DFT results

Formula; Space group; Theory; Remark; Result
Cr4GaSe8; F-43m; r²SCAN; -; formation enthalpy -0.78 eV atom⁻¹
Gd2SrSe4; I-42d; Boltzmann equation in the hybrid HSE06; without scattering by spins; "ratio of κL along the most conductive direction to that along the least conductive at 300 K (Boltzmann transport, HSE06) 1.09; κL along the lowest-κL direction (HSE06, 300 K) 0.82 W m⁻¹ K⁻¹; mean phonon thermal conductivity at 300 K from Boltzmann transport with the HSE06 hybrid functional 0.86 W m⁻¹ K⁻¹"